Relaxed structures from a DFT study of these cases:
- the reaction In* + THF(g) → In(THF)* at a top In atom (originally bonded to 6 F) on InF3(01-12)
- the reaction In(THF)* + 3 F* → In vacancy + InF3(THF)(g) at a top In atom (originally bonded to 6 F) on InF3(01-12)
- the reaction In* + 3 F* → In vacancy + InF3(g) at a top In atom (originally bonded to 6 F) on InF3(01-12)
- the reaction In* + 3 F* + THF(g) → In vacancy + InF3(THF)(g) at a top In atom (originally bonded to 6 F) on InF3(01-12)
- the vacancy left by removing a top In atom (originally bonded to 6 F) and 3 F on InF3(01-12)
- the etch reaction InF3(s) + THF(g) → InF3(THF)(g) of bulk InF3 (R-3c)
- a top In atom (originally bonded to 6 F) carrying 1 THF on InF3(01-12)

They can include metastable forms and reference structures, such as a clean host or a free molecule. Learned potentials proposed many of the starting structures, and made any amorphous part.

A slab (C4F72H8In24O), relaxed in r2SCAN+rVV10 with the first 24 atoms held:
109
Lattice="11.4597 0 0 5.7299 10.2496 0 0 0 30" pbc="T T F"
F 4.925 1.24 6.003
F 10.655 1.24 6.003
F 7.801 6.435 6
F 13.531 6.436 6
F 10.554 8.828 6.565
F 16.284 8.828 6.565
F 7.689 9.105 6.56
F 13.419 9.105 6.56
F 5.389 3.709 6.727
F 11.118 3.709 6.727
F 2.524 3.971 6.723
F 8.254 3.971 6.723
In 0.406 0.037 7.272
In 6.136 0.037 7.272
F 1.966 1.437 7.312
F 7.696 1.437 7.312
In 3.796 2.465 7.317
In 9.526 2.465 7.317
In 6.662 5.218 7.319
In 12.392 5.218 7.319
F 4.825 6.239 7.313
F 10.555 6.239 7.314
In 9 7.645 7.278
In 14.73 7.645 7.277
F 4.722 0.989 8.479
F 10.472 1.006 8.487
F 7.56 6.717 8.463
F 13.276 6.728 8.459
F 9.619 8.354 9.143
F 15.358 8.377 9.121
F 6.771 9.575 9.128
F 12.487 9.58 9.127
F 3.726 3.35 9.192
F 9.446 3.347 9.194
F 6.608 4.32 9.194
F 12.354 4.296 9.181
F 5.853 6.792 10.533
F 2.994 0.886 10.575
F 8.738 0.871 10.605
F 14.529 5.91 10.584
F 11.583 6.767 10.552
F 5.973 1.77 10.674
F 11.679 1.756 10.739
F 8.774 5.942 10.652
In 4.106 2.555 11.086
In 9.814 2.572 11.099
In 6.929 5.118 11.106
In 12.689 5.094 11.085
In 9.811 7.658 11.121
In 15.514 7.654 11.085
In 6.948 10.233 11.105
In 12.667 10.24 11.104
F 13.653 8.461 11.477
F 5.092 4.296 11.592
F 10.828 4.312 11.565
F 7.999 8.53 11.618
F 16.61 9.342 11.574
F 10.852 9.385 11.601
F 2.332 3.438 11.675
F 8.042 3.469 11.663
F 4.305 1.769 13.018
F 13.053 5.838 12.996
F 7.202 5.911 13.025
F 4.394 6.824 12.977
F 1.433 0.634 13.085
F 7.121 0.678 13.064
F 9.909 1.873 13.068
F 10.13 6.959 13.055
F 12.035 3.4 13.7
F 6.374 3.464 13.744
F 14.916 9.218 13.687
F 9.143 9.194 14.278
F 12.149 8.562 14.599
F 3.474 3.967 14.749
In 13.053 4.838 14.824
F 6.131 8.692 14.754
In 4.926 2.467 14.868
In 10.517 2.624 14.91
In 7.179 5.022 14.897
In 15.756 7.693 14.85
In 13.469 10.129 14.887
F 9.05 4.076 14.953
In 10.279 7.609 15.029
In 7.542 10.228 15.005
F 11.357 5.888 15.337
F 14.216 6.421 15.497
F 8.41 6.584 15.496
F 6.077 0.917 15.625
F 11.579 1.004 15.592
F 3.226 1.445 15.573
F 8.881 1.472 15.586
F 5.578 6.22 15.551
F 11.971 3.575 16.181
F 6.082 3.703 16.185
F 14.708 8.962 16.181
H 6.979 7.707 16.929
F 10.319 8.298 16.875
O 7.686 9.639 17.069
C 7.002 8.497 17.673
H 9.553 10.212 17.732
H 5.986 8.816 17.931
C 2.796 0.073 18.069
H 2.493 1.119 18.083
H 8.72 7.613 18.586
C 7.842 8.184 18.889
C 8.253 9.579 19.364
H 7.279 7.628 19.639
H 7.437 10.05 19.917
H 9.138 9.561 19.999

A slab (C4F72H8In24O), relaxed in r2SCAN+rVV10 with the first 24 atoms held:
109
Lattice="11.4597 0 0 5.7299 10.2496 0 0 0 30" pbc="T T F"
F 4.925 1.24 6.003
F 10.655 1.24 6.003
F 7.801 6.435 6
F 13.531 6.436 6
F 10.554 8.828 6.565
F 16.284 8.828 6.565
F 7.689 9.105 6.56
F 13.419 9.105 6.56
F 5.389 3.709 6.727
F 11.118 3.709 6.727
F 2.524 3.971 6.723
F 8.254 3.971 6.723
In 0.406 0.037 7.272
In 6.136 0.037 7.272
F 1.966 1.437 7.312
F 7.696 1.437 7.312
In 3.796 2.465 7.317
In 9.526 2.465 7.317
In 6.662 5.218 7.319
In 12.392 5.218 7.319
F 4.825 6.239 7.313
F 10.555 6.239 7.314
In 9 7.645 7.278
In 14.73 7.645 7.277
F 4.726 0.99 8.481
F 10.471 1.018 8.491
F 7.559 6.72 8.464
F 13.289 6.72 8.461
F 9.647 8.369 9.118
F 15.355 8.377 9.122
F 12.479 9.561 9.122
F 3.709 3.321 9.209
F 9.423 3.344 9.192
F 6.611 4.292 9.179
F 12.361 4.294 9.184
F 6.759 9.63 9.155
F 5.82 6.735 10.499
F 11.578 6.747 10.501
F 3.012 0.845 10.64
F 8.721 0.846 10.594
F 8.783 5.884 10.607
F 14.512 5.891 10.605
F 5.945 1.737 10.706
F 11.68 1.729 10.786
In 4.084 2.544 11.114
In 9.805 2.541 11.077
In 6.933 5.092 11.086
In 12.667 5.088 11.101
In 9.795 7.623 11.066
In 15.512 7.633 11.075
In 12.653 10.211 11.097
In 6.955 10.208 11.183
F 7.927 8.401 11.442
F 10.804 4.293 11.522
F 13.65 8.44 11.476
F 5.093 4.281 11.585
F 10.867 9.311 11.624
F 16.599 9.31 11.598
F 2.317 3.444 11.705
F 8.034 3.44 11.672
F 7.222 5.895 13.003
F 13.023 5.912 13.004
F 4.403 6.821 12.982
F 10.203 6.817 12.958
F 7.12 0.655 13.059
F 4.275 1.802 13.07
F 9.908 1.845 13.053
F 1.459 0.535 13.162
F 11.977 3.571 13.677
F 14.875 9.198 13.691
F 6.315 3.469 13.751
F 9.004 9.084 13.778
In 4.328 7.712 14.843
In 10.154 7.705 14.824
F 6.149 8.7 14.789
F 12.011 8.708 14.76
In 4.873 2.515 14.921
In 10.565 2.613 14.859
F 3.338 3.951 14.871
F 9.021 4.005 14.924
In 7.177 5.001 14.873
In 12.969 4.969 14.857
In 13.49 10.177 14.892
In 7.722 10.068 15.133
F 8.459 6.534 15.437
F 11.872 1.164 15.452
F 5.604 6.232 15.543
F 11.375 6.192 15.484
F 14.223 6.478 15.507
F 6.184 1.054 15.644
F 9.043 1.395 15.639
F 3.314 1.364 15.666
F 11.831 3.744 16.176
F 6.061 3.752 16.203
F 9.322 8.954 16.235
F 14.713 8.975 16.186
H 7.245 7.648 17.056
H 10.772 0.128 17.287
O 7.015 9.702 17.264
C 0.192 0.161 17.931
C 7.168 8.374 17.862
H 11.971 1.193 18.067
H 5.098 7.837 18.164
H 8.099 8.38 18.431
C 5.95 8.203 18.744
C 5.692 9.634 19.209
H 6.133 7.503 19.559
H 16.145 9.788 19.595
H 6.412 9.923 19.978

A slab (C4F72H8In24O), relaxed in r2SCAN+rVV10 with the first 24 atoms held:
109
Lattice="11.4597 0 0 5.7299 10.2496 0 0 0 30" pbc="T T F"
F 4.925 1.24 6.003
F 10.655 1.24 6.003
F 7.801 6.435 6
F 13.531 6.436 6
F 10.554 8.828 6.565
F 16.284 8.828 6.565
F 7.689 9.105 6.56
F 13.419 9.105 6.56
F 5.389 3.709 6.727
F 11.118 3.709 6.727
F 2.524 3.971 6.723
F 8.254 3.971 6.723
In 0.406 0.037 7.272
In 6.136 0.037 7.272
F 1.966 1.437 7.312
F 7.696 1.437 7.312
In 3.796 2.465 7.317
In 9.526 2.465 7.317
In 6.662 5.218 7.319
In 12.392 5.218 7.319
F 4.825 6.239 7.313
F 10.555 6.239 7.314
In 9 7.645 7.278
In 14.73 7.645 7.277
F 4.723 0.99 8.48
F 10.473 1.008 8.488
F 7.561 6.716 8.463
F 13.276 6.728 8.458
F 9.621 8.354 9.143
F 15.356 8.376 9.123
F 6.77 9.579 9.13
F 12.486 9.578 9.126
F 3.724 3.35 9.191
F 9.445 3.351 9.191
F 6.609 4.316 9.191
F 12.355 4.298 9.183
F 5.849 6.79 10.527
F 11.585 6.768 10.548
F 2.994 0.886 10.576
F 8.736 0.873 10.596
F 14.525 5.911 10.587
F 5.971 1.77 10.676
F 11.68 1.758 10.74
F 8.775 5.942 10.651
In 4.104 2.556 11.086
In 9.813 2.571 11.094
In 6.928 5.118 11.1
In 12.685 5.095 11.088
In 9.812 7.659 11.12
In 15.514 7.653 11.088
In 6.947 10.234 11.11
In 12.667 10.24 11.102
F 13.655 8.464 11.483
F 5.089 4.299 11.584
F 10.823 4.314 11.559
F 7.997 8.526 11.61
F 16.61 9.342 11.574
F 10.852 9.386 11.602
F 2.331 3.441 11.678
F 8.042 3.47 11.662
F 4.299 1.768 13.018
F 13.05 5.846 12.999
F 7.195 5.914 13.015
F 4.396 6.826 12.982
F 1.425 0.631 13.092
F 7.129 0.676 13.062
F 9.912 1.867 13.06
F 10.152 6.958 13.051
F 12.027 3.424 13.694
F 6.361 3.465 13.731
F 14.93 9.219 13.693
F 9.111 9.181 14.243
F 12.154 8.569 14.613
F 3.457 3.951 14.768
In 13.046 4.852 14.829
F 6.143 8.682 14.784
In 4.926 2.464 14.866
In 10.516 2.629 14.898
F 9.046 4.072 14.927
In 7.173 5.018 14.884
In 4.305 7.693 14.859
In 13.481 10.133 14.887
In 10.277 7.627 15.021
In 7.544 10.223 15.016
F 11.374 5.926 15.378
F 14.224 6.421 15.502
F 8.425 6.565 15.464
F 6.093 0.926 15.616
F 11.587 1.021 15.582
F 3.243 1.422 15.581
F 8.891 1.474 15.589
F 5.583 6.214 15.555
F 11.96 3.586 16.177
F 6.087 3.698 16.177
F 14.712 8.962 16.184
F 10.192 8.384 16.836
H 7.355 7.665 16.982
O 7.576 9.701 17.112
C 7.164 8.442 17.714
H 2.723 1.18 17.797
H 6.092 8.516 17.923
C 2.16 0.349 18.209
H 1.213 0.707 18.626
H 8.764 7.558 18.877
H 9.699 9.661 18.859
C 7.999 8.323 18.992
C 8.656 9.71 19.167
H 7.363 8.064 19.838
H 8.597 10.077 20.191

A slab (C4F72H8In24O), relaxed in r2SCAN+rVV10 with the first 24 atoms held:
109
Lattice="11.4597 0 0 5.7299 10.2496 0 0 0 30" pbc="T T F"
F 4.925 1.24 6.003
F 10.655 1.24 6.003
F 7.801 6.435 6
F 13.531 6.436 6
F 10.554 8.828 6.565
F 16.284 8.828 6.565
F 7.689 9.105 6.56
F 13.419 9.105 6.56
F 5.389 3.709 6.727
F 11.118 3.709 6.727
F 2.524 3.971 6.723
F 8.254 3.971 6.723
In 0.406 0.037 7.272
In 6.136 0.037 7.272
F 1.966 1.437 7.312
F 7.696 1.437 7.312
In 3.796 2.465 7.317
In 9.526 2.465 7.317
In 6.662 5.218 7.319
In 12.392 5.218 7.319
F 4.825 6.239 7.313
F 10.555 6.239 7.314
In 9 7.645 7.278
In 14.73 7.645 7.277
F 4.723 0.988 8.48
F 10.47 1.016 8.49
F 7.556 6.724 8.463
F 13.291 6.717 8.461
F 9.653 8.368 9.116
F 15.353 8.376 9.124
F 12.479 9.556 9.12
F 3.711 3.324 9.207
F 9.428 3.34 9.194
F 6.611 4.299 9.183
F 12.363 4.291 9.182
F 6.762 9.633 9.154
F 5.821 6.734 10.506
F 11.583 6.745 10.499
F 8.723 0.843 10.592
F 8.787 5.88 10.6
F 14.514 5.891 10.608
F 3.015 0.845 10.651
F 5.949 1.736 10.695
F 11.683 1.728 10.79
In 4.091 2.547 11.109
In 9.806 2.538 11.081
In 6.937 5.094 11.094
In 12.669 5.084 11.098
In 9.798 7.618 11.064
In 15.512 7.634 11.077
In 12.653 10.209 11.093
In 6.957 10.207 11.183
F 7.926 8.399 11.424
F 10.809 4.288 11.527
F 13.653 8.444 11.49
F 5.098 4.28 11.593
F 10.866 9.309 11.625
F 16.602 9.311 11.595
F 2.322 3.44 11.703
F 8.034 3.436 11.667
F 10.209 6.801 12.949
F 7.126 0.666 13.049
F 7.243 5.895 13.009
F 13.024 5.896 13.004
F 4.406 6.831 12.986
F 4.293 1.797 13.06
F 9.906 1.844 13.058
F 1.433 0.519 13.178
F 11.983 3.538 13.684
F 14.908 9.211 13.701
F 6.341 3.478 13.752
F 8.953 9.027 13.771
F 12.016 8.689 14.689
In 10.16 7.683 14.816
In 4.893 2.521 14.905
In 10.567 2.591 14.874
F 3.348 3.942 14.857
F 9.037 4.003 14.945
In 12.971 4.947 14.854
In 7.195 5.011 14.889
In 4.313 7.699 14.859
F 6.126 8.711 14.924
In 13.479 10.166 14.877
In 7.734 10.059 15.131
F 11.854 1.144 15.509
F 5.582 6.201 15.514
F 11.381 6.173 15.478
F 8.459 6.548 15.459
F 14.22 6.451 15.514
F 6.171 1.035 15.636
F 3.321 1.371 15.639
F 9.035 1.376 15.64
F 6.076 3.738 16.205
F 11.846 3.729 16.183
F 14.642 8.942 16.182
F 9.42 8.981 16.214
H 16.626 9.936 17.034
O 7.225 9.819 17.302
C 5.867 9.616 17.799
H 2.345 1.34 17.983
H 5.755 8.544 17.987
C 2.285 0.294 18.292
H 9.007 10.099 18.29
H 11.237 1.214 18.841
C 11.521 0.185 19.073
C 1.502 0.135 19.578
H 16.527 10.026 19.777
H 7.445 9.418 20.041
H 1.735 0.923 20.295
